According to ωB97M-V//ωB97X-D3(BJ), the gas-phase dissociative ionization e⁻ + MoCl3(OiPr) → MoCl2(OiPr) + Cl⁺ + 2 e⁻ (remark: not checked against measurements) has a thermochemical threshold energy at 0 K of 16.33 eV.
According to r2SCAN-D4//ωB97X-D3(BJ), the dissociative attachment process e + TiH2 → H + TiH⁻ in the gas phase (remark: not checked against measurements) has a thermochemical threshold energy at 0 K of 2.05 eV.
According to r2SCAN-D4//ωB97X-D3(BJ), the gas-phase ion-pair formation e⁻ + InMe(vinyl) → InMe⁺ + C2H3⁻ + e⁻ (remark: not checked against measurements) has a thermochemical threshold energy at 0 K of 8.20 eV.
According to r2SCAN-D4//ωB97X-D3(BJ), the gas-phase reaction e + SF5Br → SF4Br + F⁺ + 2e (remark: not checked against measurements; a species has a lower, rearranged form) has a thermochemical threshold energy at 0 K of 21.62 eV.
According to PBE0-D3(BJ)//ωB97X-D3(BJ), the gas-phase dissociative electron attachment e⁻ + n-C3F7 → CF3CF2CF + F⁻ (parent molecule: heptafluoropropyl radical) (remark: not checked against measurements) has a thermochemical threshold energy at 0 K of 1.80 eV.
According to r2SCAN-D4//ωB97X-D3(BJ), the dissociative attachment process e + MoHCl2 → Cl + MoHCl⁻ in the gas phase (remark: not checked against measurements) has a thermochemical threshold energy at 0 K of 2.26 eV.
According to PBE0-D3(BJ)//ωB97X-D3(BJ), the gas-phase dissociative ionization e⁻ + SnMe3Ph → SnMe2Ph + CH3⁺ + 2 e⁻ (remark: not checked against measurements) has a thermochemical threshold energy at 0 K of 12.85 eV.
At the r2SCAN-D4//ωB97X-D3(BJ) level, the gas-phase ion-pair formation e⁻ + Al(MeCp)Me2 → Al(MeCp)Me⁺ + CH3⁻ + e⁻ (remark: not checked against measurements) shows a thermochemical threshold energy at 0 K of 8.17 eV.
At the PBE0-D3(BJ)//ωB97X-D3(BJ) level, e + BO(OH) → OH + BO+ + 2e (dissociative ionization, gas phase) (remark: not checked against measurements) shows a thermochemical threshold energy at 0 K of 19.28 eV.
According to B2GP-PLYP-D3(BJ)//ωB97X-D3(BJ), the gas-phase dissociative ionization e⁻ + AlMe(NH3) → Al(NH3)⁺ + CH3 + 2 e⁻ (remark: not checked against measurements) has a thermochemical threshold energy at 0 K of 7.77 eV.
According to ωB97M-V//ωB97X-D3(BJ), the dissociative attachment process e + YCl2Br → Cl + YClBr⁻ in the gas phase (remark: not checked against measurements) has a thermochemical threshold energy at 0 K of 3.71 eV.
According to PBE0-D3(BJ)//ωB97X-D3(BJ), the gas-phase dissociative electron attachment e⁻ + GeCl3(NHMe) → GeCl3⁻ + NHMe (remark: not checked against measurements) has a thermochemical threshold energy at 0 K of -0.59 eV.
At the r2SCAN-D4//ωB97X-D3(BJ) level, e + OAc → CH3 + CO2+ + 2e (dissociative ionization, gas phase) (parent molecule: the neutral radical of the acetato ligand) (remark: not checked against measurements) shows a thermochemical threshold energy at 0 K of 13.08 eV.
According to PBE0-D3(BJ)//ωB97X-D3(BJ), Sb(OH)2⁺ formation from gas-phase SbO(OH)2 (e⁻ + SbO(OH)2 → Sb(OH)2⁺ + O + 2e⁻) (remark: not checked against measurements) has a thermochemical threshold energy at 0 K of 10.66 eV.
At the B2GP-PLYP-D3(BJ)//ωB97X-D3(BJ) level, the gas-phase dissociative ionization e⁻ + RuH2Cl → RuH2 + Cl⁺ + 2 e⁻ (remark: not checked against measurements; a species has a lower, rearranged form) shows a thermochemical threshold energy at 0 K of 16.30 eV.
According to CCSD(T)//ωB97X-D3(BJ), the electron-induced heterolytic cleavage PCl5 → PCl4⁺ + Cl⁻ in the gas phase (remark: not checked against measurements) has a thermochemical threshold energy at 0 K of 5.68 eV.
At the r2SCAN-D4//ωB97X-D3(BJ) level, the gas-phase ion-pair formation e⁻ + Sn(OMe)2 → Sn(OMe)⁺ + OCH3⁻ + e⁻ (remark: not checked against measurements) shows a thermochemical threshold energy at 0 K of 8.45 eV.
According to B2GP-PLYP-D3(BJ)//ωB97X-D3(BJ), the gas-phase ion-pair formation e⁻ + TeHPh → TePh⁺ + H⁻ + e⁻ (remark: not checked against measurements) has a thermochemical threshold energy at 0 K of 9.93 eV.
According to ωB97M-V//ωB97X-D3(BJ), the gas-phase dissociative ionization e⁻ + AlMe(PH3) → AlMe + PH3⁺ + 2 e⁻ (remark: not checked against measurements) has a thermochemical threshold energy at 0 K of 9.93 eV.
According to r2SCAN-D4//ωB97X-D3(BJ), the EI fragmentation of gaseous Li(O2CH) to Li⁺ (Li(O2CH) + e⁻ → Li⁺ + O2CH + 2e⁻) (remark: not checked against measurements) has a thermochemical threshold energy at 0 K of 10.35 eV.
According to CCSD(T)//ωB97X-D3(BJ), the gas-phase electron-impact dissociative ionization SiO(OH) + e⁻ → OH⁺ + SiO + 2e⁻ (remark: not checked against measurements) has a thermochemical threshold energy at 0 K of 15.48 eV.
According to r2SCAN-D4//ωB97X-D3(BJ), the gas-phase dissociative ionization e⁻ + SiEt(NMe2) → SiEt⁺ + NMe2 + 2 e⁻ (remark: not checked against measurements) has a thermochemical threshold energy at 0 K of 10.62 eV.
According to PBE0-D3(BJ)//ωB97X-D3(BJ), the gas-phase ion-pair formation e⁻ + Zr(MeCp)2Me → Zr(MeCp)Me⁺ + MeCp⁻ + e⁻ (remark: not checked against measurements) has a thermochemical threshold energy at 0 K of 8.63 eV.
At the r2SCAN-D4//ωB97X-D3(BJ) level, the gas-phase ion-pair formation e⁻ + HfCpCl3 → HfCl3⁺ + Cp⁻ + e⁻ (remark: not checked against measurements) shows a thermochemical threshold energy at 0 K of 10.40 eV.